Calculated properties

Calculations on C_i at the Si-terminated core of the 30° Shockley partial of a basal-plane dislocation in C1 Si1 [P63mc, no. 186] (4H polytype, Burgers vector 1/3⟨1-100⟩, line along ⟨11-20⟩, glide plane (0001), core structure: glide set, with its core atoms paired along the line, one defect per 12.3 Å of line) with dielectric-dependent r2SCAN hybrid on r2SCAN geometries (remark: the same calculation in r2SCAN missed its lab check in Si) yield a binding energy to the dislocation (positive if they attract, Fermi level at mid-gap, charge +1 at the core and 0 in the bulk) of 2.18 eV.
Calculations on interstitial Mg at the core of the pure screw threading dislocation with b = [0001] in Ga1 N1 [P63mc, no. 186] (screw dislocation, b = [0001], line parallel to b, lowest-energy core configuration found, 1 defect per 10.4 Å of dislocation length) with HSE06 on r2SCAN geometries (remark: the same calculation in r2SCAN missed its lab check in Si; the core shifts or is rebuilt, so it depends on the defects' spacing) yield a binding energy to the dislocation (positive if they attract, Fermi level 1.36 eV above the valence band) of 2.15 eV and a binding energy to the dislocation (positive if they attract, Fermi level 3.07 eV above the valence band) of 5.71 eV.